Simulation summary

an O vacancy with 2 Al in place of Hf and Zr beside it near the interface of orthorhombic Hf0.5Zr0.5O2(100) on amorphous SiO2 (0.3 Å into the orthorhombic Hf0.5Zr0.5O2 from interface 1) was studied in DFT-r2SCAN (remark: one site in one model; a metastable level in HSE06; involves a charge at which the stack's own anions bond to each other; the same calculation in HSE06 missed its lab check), where its transition level above valence band of orthorhombic Hf0.5Zr0.5O2 (+2/+1) equals 1.00 eV.
Within DFT-HSE06, an O atom in an interstitial position near the boundary between orthorhombic Hf0.5Zr0.5O2(100) and amorphous Al2O3 (2.4 Å into the amorphous Al2O3 from interface 1, bonded to 4 Al at charge 0, bonded to 3 Al at charge -2) (remark: one site in one model; not converged with the cell's size; this method missed its lab check) is found to have a transition level above valence band of orthorhombic Hf0.5Zr0.5O2 (0/-2) of 2.44 eV, a transition level below conduction band of orthorhombic Hf0.5Zr0.5O2 (0/-2) of 3.13 eV, a transition level above valence band of amorphous Al2O3 (0/-2) of 2.02 eV and a transition level below conduction band of amorphous Al2O3 (0/-2) of 3.42 eV.